Within PBEsol, orthorhombic intermetallic Hf2W (Fmmm) is found to have a formation energy per atom of 0.17 eV atom⁻¹.

Within PET-OMAD-S (machine-learned potential), B6Al2P7As (P3m1) is found to have a formation energy per atom of -0.22 eV atom⁻¹.

Within PBE+U, tetragonal calcium manganese fluoride CaMnF4 (I4/mcm) is found to have a formation energy per atom of -3.58 eV atom⁻¹.

trigonal titanium vanadium niobium nitride TiVNbN3 (P3m1) was studied in PBE, where its formation energy per atom equals -1.23 eV atom⁻¹.